Computed values

CsCl in Pm-3m, -1.5% biaxial strain in the (110) plane by PET-OMAD-S (machine-learned potential) → energy relative to the unstrained structure 1.756 meV atom⁻¹, direction-averaged in-plane stress σip (positive for tension) -0.584 GPa
InSbSe3 in R3m by PET-OMAD-S+D3(BJ) (machine-learned potential) → compression modulus 49 GPa
Al5P4As in I-4 by PBE → calculated lowest direct bandgap 1.940 eV
ordered PbSi0.5Ge1.5 in Cm, +2.4% uniaxial strain along [001] by PET-OMat-S (machine-learned potential) → cell volume per atom 29.5 Å3/atom
CaMoTe2Cl in I-4m2 by LDA → mass density 5.215 g/cm3, mean nearest-neighbour (NN) spacing 2.617 Å, cell parameter a 3.741 Å, unit cell dimension c 19.42 Å, average of the 2 shortest interatomic distances from the Te site 2.598 Å
PtNiSi in P63/mmc, at 2.5 GPa by PBEsol → electronic density of states at the Fermi level N(EF) 0.534 states/eV per atom
Sr2SbTaO6 in P4/mmm by PBE → cell volume per atom 14.8 Å3/atom
Zn2HfSnO6 in R3, at 4 GPa by rev-vdW-DF2 → calculated VBM–CBM gap 2.80 eV
Zr3Ge3N8 in R-3m by PBEsol (remark: without LO-TO splitting) → maximum zone-center phonon frequency (no LO-TO splitting) 826 cm^-1
hexagonal tungsten mononitride in P-6m2, on the lattice of WC by PET-OMat-S (machine-learned potential) → lowest zone-center optical phonon frequency (negative if imaginary) 351.3 cm^-1
B2 cobalt aluminide in Pm-3m by rev-vdW-DF2 → cell volume per atom 11.4 Å3/atom
Ti2WCN2 in P3m1 by PET-OMAD-S (machine-learned potential) → elastic modulus C44 177.8 GPa, Poisson's ratio (Hill) 0.277, longitudinal sound speed in the polycrystalline material 7.134 km/s, aggregate shear-wave velocity VS 3.965 km/s, elastic Debye temperature θD 616.9 K
PtNi3Ge2Si2 in Pm, +4.5% biaxial strain in the (001) plane by PBEsol → N(E) within ~0.2 eV of EF 0.288 states/eV per atom, energy relative to the unstrained structure 36.76 meV atom⁻¹, direction-averaged in-plane stress σip (positive for tension) 9.172 GPa
ordered In0.75Al0.25N in R3m, on the lattice of In3GaN4 by PBEsol → Voigt–Reuss–Hill shear modulus 60.31 GPa, E_Hill 157.6 GPa, elastic modulus C11 228.6 GPa, elastic modulus C12 91.06 GPa, elastic modulus C13 76.79 GPa, elastic modulus C33 276.2 GPa
K4TiSe4 in P-43m by PET-OMAD-S (machine-learned potential) → compression modulus 17 GPa
HfSi4C5 in R3m by PET-MAD-S 1.6 (machine-learned potential) → E_form -0.22 eV per atom